{"formula": "AlGeSe", "sg": "No. 166", "xc": "r²SCAN+rVV10", "mean Al Bader volume [Å³]": 7.8, "mean Ge Bader volume [Å³]": 25.9, "mean Se Bader volume [Å³]": 38.9}
{"formula": "AuHgO2", "sg": "No. 2", "xc": "DFT (r2SCAN)", "mean Hg Bader volume [Å³]": 18.3, "mean Au Bader volume [Å³]": 19.7, "mean O Bader volume [Å³]": 11.2}
{"formula": "Ca3Ga2La", "sg": "No. 26", "xc": "DFT (r2SCAN)", "mean Ca Bader volume [Å³]": 17.2, "mean La Bader volume [Å³]": 29.6, "mean Ga Bader volume [Å³]": 48.4}
{"formula": "Pt2GaSn", "sg": "P-6m2", "xc": "DFT (r2SCAN)", "mean Pt Bader volume [Å³]": 21.9, "mean Ga Bader volume [Å³]": 13.7, "mean Sn Bader volume [Å³]": 17.3}
{"formula": "Ga3NO3", "sg": "No. 1", "xc": "DFT (r2SCAN)", "mean Ga Bader volume [Å³]": 9.1, "mean O Bader volume [Å³]": 15.0, "mean N Bader volume [Å³]": 17.8}
{"formula": "Gd2Li6N6U", "sg": "No. 162", "xc": "DFT (r2SCAN)", "mean Li Bader volume [Å³]": 3.2, "mean Gd Bader volume [Å³]": 15.1, "mean U Bader volume [Å³]": 15.1, "mean N Bader volume [Å³]": 18.2}
{"formula": "Np2CmO6", "sg": "No. 5", "xc": "r²SCAN+U", "mean Np Bader volume [Å³]": 15.1, "⟨V_Bader⟩(Cm) [Å³]": 16.5, "mean O Bader volume [Å³]": 12.4}
{"formula": "Br8Mn3Sn", "sg": "No. 166", "xc": "r²SCAN+U+rVV10", "mean Mn Bader volume [Å³]": 12.6, "mean Sn Bader volume [Å³]": 22.1, "mean Br Bader volume [Å³]": 35.4}
{"formula": "Cs2F10H4Ir", "sg": "No. 14", "xc": "DFT (r2SCAN)", "mean Cs Bader volume [Å³]": 34.8, "mean Ir Bader volume [Å³]": 12.2, "mean H Bader volume [Å³]": 1.0, "mean F Bader volume [Å³]": 16.5}
{"formula": "Al2LaPt2", "sg": "No. 139", "xc": "DFT (r2SCAN)", "mean La Bader volume [Å³]": 21.1, "mean Pt Bader volume [Å³]": 31.6, "mean Al Bader volume [Å³]": 7.1}
{"formula": "ErAgSi", "sg": "P-62m", "xc": "DFT (r2SCAN)", "mean Er Bader volume [Å³]": 16.0, "mean Ag Bader volume [Å³]": 20.2, "mean Si Bader volume [Å³]": 22.0}
{"formula": "CrRh6V", "sg": "No. 187", "xc": "DFT (r2SCAN)", "mean V Bader volume [Å³]": 9.1, "mean Cr Bader volume [Å³]": 9.5, "mean Rh Bader volume [Å³]": 14.8}
{"formula": "Ag6TeS2", "sg": "C2/c", "xc": "DFT (r2SCAN)", "mean Ag Bader volume [Å³]": 20.2, "mean Te Bader volume [Å³]": 29.9, "mean S Bader volume [Å³]": 22.7}
{"formula": "HfZr2TiN", "sg": "P4/mmm", "xc": "DFT (r2SCAN)", "mean Hf Bader volume [Å³]": 21.3, "mean Zr Bader volume [Å³]": 18.9, "mean Ti Bader volume [Å³]": 19.0, "mean N Bader volume [Å³]": 12.3}
{"formula": "Sc4SbP2", "sg": "Cmcm", "xc": "DFT (r2SCAN)", "mean Sc Bader volume [Å³]": 13.1, "mean Sb Bader volume [Å³]": 39.9, "mean P Bader volume [Å³]": 28.9}
{"formula": "Br5I7Sr6", "sg": "No. 38", "xc": "r²SCAN+rVV10", "mean Sr Bader volume [Å³]": 20.3, "mean I Bader volume [Å³]": 59.3, "mean Br Bader volume [Å³]": 46.1}
{"formula": "CdF6NaTl", "sg": "No. 102", "xc": "DFT (r2SCAN)", "mean Na Bader volume [Å³]": 8.1, "mean Tl Bader volume [Å³]": 15.3, "mean Cd Bader volume [Å³]": 14.7, "mean F Bader volume [Å³]": 16.4}
{"formula": "AgFe4Hf5", "sg": "No. 123", "xc": "DFT (r2SCAN)", "mean Hf Bader volume [Å³]": 14.5, "mean Fe Bader volume [Å³]": 17.3, "mean Ag Bader volume [Å³]": 22.4}
{"formula": "ClF3Pd", "sg": "No. 1", "xc": "r²SCAN+rVV10", "mean Pd Bader volume [Å³]": 12.5, "mean Cl Bader volume [Å³]": 28.4, "mean F Bader volume [Å³]": 14.0}
{"formula": "6H-CdI2", "sg": "No. 156", "xc": "r²SCAN+rVV10", "mean Cd Bader volume [Å³]": 18.6, "mean I Bader volume [Å³]": 44.4}
{"formula": "AcN6W2Y", "sg": "No. 15", "xc": "DFT (r2SCAN)", "mean Y Bader volume [Å³]": 12.9, "mean Ac Bader volume [Å³]": 22.3, "mean W Bader volume [Å³]": 12.3, "mean N Bader volume [Å³]": 16.5}
{"formula": "InSbS2", "sg": "R-3m", "xc": "r²SCAN+rVV10", "mean In Bader volume [Å³]": 14.4, "mean Sb Bader volume [Å³]": 32.5, "mean S Bader volume [Å³]": 25.7}
{"formula": "Ba6Pt2Ag", "sg": "R3", "xc": "DFT (r2SCAN)", "mean Ba Bader volume [Å³]": 45.2, "mean Pt Bader volume [Å³]": 49.1, "mean Ag Bader volume [Å³]": 52.4}
{"formula": "Y2MgIr3Si4", "sg": "P-4m2", "xc": "DFT (r2SCAN)", "mean Y Bader volume [Å³]": 14.9, "mean Mg Bader volume [Å³]": 5.4, "mean Ir Bader volume [Å³]": 26.5, "mean Si Bader volume [Å³]": 14.4}
{"formula": "beta-Ge3N4", "sg": "No. 176", "xc": "DFT (r2SCAN)", "mean Ge Bader volume [Å³]": 8.5, "mean N Bader volume [Å³]": 15.0}
{"formula": "BaO8OsP2", "sg": "No. 12", "xc": "DFT (r2SCAN)", "mean Ba Bader volume [Å³]": 25.0, "mean Os Bader volume [Å³]": 11.7, "mean P Bader volume [Å³]": 2.9, "mean O Bader volume [Å³]": 15.1}
{"formula": "NaAgAl2S4", "sg": "I-42m", "xc": "DFT (r2SCAN)", "mean Na Bader volume [Å³]": 9.5, "mean Ag Bader volume [Å³]": 24.5, "mean Al Bader volume [Å³]": 5.3, "mean S Bader volume [Å³]": 32.5}
{"formula": "BaO6Se2Sr", "sg": "No. 148", "xc": "DFT (r2SCAN)", "mean Ba Bader volume [Å³]": 26.8, "mean Sr Bader volume [Å³]": 17.1, "mean Se Bader volume [Å³]": 14.6, "mean O Bader volume [Å³]": 17.7}
{"formula": "B4HfTi", "sg": "No. 71", "xc": "DFT (r2SCAN)", "mean Hf Bader volume [Å³]": 11.1, "mean Ti Bader volume [Å³]": 8.8, "mean B Bader volume [Å³]": 8.9}
{"formula": "MnAl12", "sg": "Im-3", "xc": "DFT (r2SCAN)", "mean Mn Bader volume [Å³]": 20.6, "mean Al Bader volume [Å³]": 15.6}
{"formula": "A-type Lu2O3", "xc": "DFT (r2SCAN)", "mean Lu Bader volume [Å³]": 11.9, "mean O Bader volume [Å³]": 13.2}
{"formula": "δ-H2Y", "sg": "No. 225", "xc": "DFT (r2SCAN)", "mean Y Bader volume [Å³]": 15.8, "mean H Bader volume [Å³]": 9.7}